Calculated properties

Crystal & Symmetry & Theory & Remark & Energy of mixing from Ag2In and Cu2In in the C2/c structure [meV/atom] \\
\hline
Cu3AgIn2 & P1 & r2SCAN+rVV10 & doubtful: the cell and its end members may not have kept one structure & 1.375 \\